Calculated properties

compound & space group & system & functional & remark & result \\
\hline
HfTiSi₂ & #11 & - & PBE & - & electronic DOS in a window of about ±0.2 eV centered on the Fermi energy 0.283 states/eV per atom \\
3R-tantalum(IV) sulfide & #160 & free-standing 2D crystal, 2L & LDA & - & electronic DOS in a window of about ±0.2 eV centered on the Fermi energy 0.744 states/eV per atom \\
TiB & Pnma & (010) surface, 7.6 Å film & PBEsol & - & electronic DOS in a window of about ±0.2 eV centered on the Fermi energy 0.625 states/eV per atom \\
VPtSi(110) surface & #216 & t_film = 6.1 Å & PBEsol & - & electronic DOS in a window of about ±0.2 eV centered on the Fermi energy 0.835 states/eV per atom; degree of spin polarisation around EF 4.18 %; maximum spin magnetic moment on a single atom 1.244 Bohr magnetons \\
ZrTa₂C₃(112̄0) surface & #164 & t_film = 9.6 Å & PBEsol & - & electronic DOS in a window of about ±0.2 eV centered on the Fermi energy 0.346 states/eV per atom \\
Mn₂NiAu(110) surface & #123 & t_film = 8.3 Å & LDA & - & electronic DOS in a window of about ±0.2 eV centered on the Fermi energy 0.601 states/eV per atom; maximum spin magnetic moment on a single atom 3.869 Bohr magnetons \\
Lu₂InAl₂As(010) surface & #38 & t_film = 4.2 Å & PBE & - & electronic DOS in a window of about ±0.2 eV centered on the Fermi energy 0.635 states/eV per atom \\
Hf₂ZrCN₂(101̄0) surface & #164 & t_film = 11.3 Å & optB88-vdW & - & electronic DOS in a window of about ±0.2 eV centered on the Fermi energy 0.280 states/eV per atom \\
Mg₂Zn(101̄0) surface & #189 & t_film = 9.3 Å & WC & - & electronic DOS in a window of about ±0.2 eV centered on the Fermi energy 0.377 states/eV per atom \\
strontium disilicide & - & (112̄0) surface slab, t ≈ 10 Å, outermost Sr atoms replaced with Ca & PBEsol & doubtful & electronic DOS in a window of about ±0.2 eV centered on the Fermi energy 0.281 states/eV per atom \\
PtPdSi₂ & #26 & - & PBEsol & - & electronic DOS in a window of about ±0.2 eV centered on the Fermi energy 0.240 states/eV per atom \\
W₃MoSi₈(010) surface & #65 & t_film = 3.9 Å & vdW-DF-cx & - & electronic DOS in a window of about ±0.2 eV centered on the Fermi energy 1.118 states/eV per atom \\
MoRu(112̄0) surface & #187 & t_film = 5.5 Å & PBEsol & - & electronic DOS in a window of about ±0.2 eV centered on the Fermi energy 1.176 states/eV per atom \\
rock-salt titanium mononitride(110) surface & #225 & t_film = 10.5 Å & rVV10 & - & electronic DOS in a window of about ±0.2 eV centered on the Fermi energy 0.492 states/eV per atom \\
FeB-type YNi(010) surface & - & t_film = 10.3 Å & PBEsol & - & electronic DOS in a window of about ±0.2 eV centered on the Fermi energy 0.722 states/eV per atom \\
SnSi2CGe2 & Cm & - & PBEsol+D3(BJ) & - & electronic DOS in a window of about ±0.2 eV centered on the Fermi energy 0.172 states/eV per atom \\
PdAu₃ & - & (111) surface slab, t ≈ 9 Å, outermost Au atoms replaced with Cd & PBEsol & doubtful & electronic DOS in a window of about ±0.2 eV centered on the Fermi energy 0.402 states/eV per atom \\
Pt₄GeSi & #12 & - & PBE+rVV10L & - & electronic DOS in a window of about ±0.2 eV centered on the Fermi energy 0.257 states/eV per atom \\
RhCo(112̄0) surface & #187 & t_film = 5.2 Å & PBEsol & doubtful & electronic DOS in a window of about ±0.2 eV centered on the Fermi energy 1.487 states/eV per atom \\
Ti4Al2CN & P-3m1 & (10-10) surface, 10.5 Å film & PBE & - & electronic DOS in a window of about ±0.2 eV centered on the Fermi energy 0.735 states/eV per atom \\
α-NbPd₃ & - & - & PBE & - & electronic DOS in a window of about ±0.2 eV centered on the Fermi energy 0.468 states/eV per atom; ⟨vF⟩ 4.589 10⁵ m/s \\
orthorhombic ruthenium diboride(100) surface & - & t_film = 14.2 Å & PBE & - & electronic DOS in a window of about ±0.2 eV centered on the Fermi energy 0.263 states/eV per atom \\
FeCoO₂ & #123 & - & revPBE & not the ground state & electronic DOS in a window of about ±0.2 eV centered on the Fermi energy 0.787 states/eV per atom; ⟨vF⟩ 1.345 10⁵ m/s; degree of spin polarisation around EF -91.10 %; maximum spin magnetic moment on a single atom 3.715 Bohr magnetons \\
rock-salt zirconium mononitride & #225 & - & PW91 & - & electronic DOS in a window of about ±0.2 eV centered on the Fermi energy 0.320 states/eV per atom; ⟨vF⟩ 10.57 10⁵ m/s \\
FeMoSi₂(100) surface & #4 & t_film = 9.3 Å & vdW-DF-cx & - & electronic DOS in a window of about ±0.2 eV centered on the Fermi energy 0.859 states/eV per atom; degree of spin polarisation around EF -0.83 %; maximum spin magnetic moment on a single atom 1.475 Bohr magnetons \\
TaNb3O8 & Cmmm & (010) surface, 10.5 Å film & LDA & - & electronic DOS in a window of about ±0.2 eV centered on the Fermi energy 0.444 states/eV per atom \\
Ti₂HfCN₂(101̄0) surface & #164 & t_film = 8.0 Å & LDA & - & electronic DOS in a window of about ±0.2 eV centered on the Fermi energy 0.397 states/eV per atom \\
MgZrSb2 & R-3m & (11-20) surface, 6.0 Å film & PBE & - & electronic DOS in a window of about ±0.2 eV centered on the Fermi energy 0.813 states/eV per atom \\
SnCuO2 & P4mm & sheet, 4 layers & PBE+D3(BJ) & doubtful & electronic DOS in a window of about ±0.2 eV centered on the Fermi energy 0.386 states/eV per atom \\
PdSn4 & Ccce & (001) surface, 9.8 Å film & r2SCAN & doubtful & electronic DOS in a window of about ±0.2 eV centered on the Fermi energy 0.535 states/eV per atom \\
CoNi₄Si₁₀(100) surface & #12 & t_film = 11.0 Å & PBE & - & electronic DOS in a window of about ±0.2 eV centered on the Fermi energy 0.315 states/eV per atom \\
InGaSb2 & Cm & (010) surface, 11.4 Å film & LDA & - & electronic DOS in a window of about ±0.2 eV centered on the Fermi energy 0.413 states/eV per atom \\